First-principles data

We ran DFT-PBEsol on LaCoPdP2(110) surface in P4/nmm (8.2 Å film) and found that its D(E) averaged from about 0.2 eV below to about 0.2 eV above EF is 0.646 states/eV per atom.
When a neutral arsenic vacancy (site 7 of 8) in InGa3Al4As8 in Pm (64-atom cell, from the pure elements) is calculated with DFT-HSE06 (remark: doubtful: it includes the strain energy of another functional's geometry), the ΔEf is 3.66 eV.
We ran DFT-r2SCAN on SiGe in P21 (remark: doubtful: it includes the strain energy of another functional's geometry) and found that its formation energy per atom is 0.21 eV per atom.
We ran HSE06+D3(BJ) on In3GaTeSe3 in R3m and found that its calculated largest eigenvalue gap in the neighborhood of the Fermi level is 0.789 eV and its calculated energy of the lowest unoccupied state relative to the highest occupied state is 0.789 eV.